{"compound": "interstitial H in amorphous In-Sn oxide (In:Sn = 5:1)", "system": "charge -1, with H bonded to In at 1.82 Å, In at 2.08 Å, and 2.34 Å from the nearest O", "method": "DFT (r2SCAN)", "remark": "a learned potential made the glass; this method's wavenumbers just missed their lab check", "highest harmonic wavenumber of H [1/cm]": 1496, "Bader charge on H [e]": -0.43}